DFT results

LDA (VWN) predicts that orthorhombic ZrTiMo2Si4 in Pmm2, orthorhombic has a calculated E_gap of 0.00 eV.
SCAN predicts that orthorhombic MgZrTiO5 in Amm2, orthorhombic has a calculated E_gap of 3.41 eV.